Computed values

KGeTe₃ (P1̄), point defect Ba_K, on 1 of 6 sublattice sites
functional: r²SCAN
ΔE_sub: -1.4 eV

Hf₈C₃N₂ (C2/m), point defect B_C (site 2 of 2), on 1 of 6 sublattice sites
functional: rev-vdW-DF2
remark: doubtful: it includes the strain energy of another functional's geometry
ΔE_sub: 1.1 eV

Ga₃AlAs₄ (P3m1), point defect N_As (site 6 of 8), on 1 of 24 sublattice sites
functional: BEEF-vdW
remark: doubtful: it includes the strain energy of another functional's geometry
ΔE_sub: 0.9 eV

Ca2Mg3Ir (P63/mmc), La substituting for Ca, 1 in 12
functional: vdW-DF
remark: doubtful: it includes the strain energy of another functional's geometry
ΔE_sub: 0.0 eV

BaAg₄As₂ (P4₂/mnm), point defect S_As, on 1 of 8 sublattice sites
functional: r2SCAN+SOC
remark: doubtful: it includes the strain energy of another functional's geometry
ΔE_sub: -0.8 eV

BaSrCa₂Pt (P2/m), point defect Zr_Ca, on 1 of 12 sublattice sites
functional: GGA-PBEsol
ΔE_sub: 1.2 eV

Sc₃PdO (Cmcm), point defect S_O, on 1 of 6 sublattice sites
functional: r²SCAN
ΔE_sub: 2.8 eV

La₅AgSn₂ (I4/mmm), point defect Li_Ag, on 1 of 4 sublattice sites
functional: MACE-MPA-0 (machine-learned potential)
ΔE_sub: 0.1 eV

AgCu₂ (Cm), point defect Fe_Cu (site 3 of 6), on 1 of 24 sublattice sites
functional: MACE-MPA-0 (machine-learned potential)
ΔE_sub: 0.8 eV

SrSnO₃ (Imma), point defect Ca_Sr, on 1 of 6 sublattice sites
functional: SCAN
remark: doubtful: it includes the strain energy of another functional's geometry
ΔE_sub: 0.1 eV

TaSi₃C₄ (P3m1), point defect B_C (site 3 of 4), on 1 of 16 sublattice sites
functional: optB88-vdW
remark: doubtful: it includes the strain energy of another functional's geometry
ΔE_sub: 0.7 eV

α-Ta2C (P-3m1), Na substituting for Ta, 1 in 18
functional: BEEF-vdW
ΔE_sub: 4.5 eV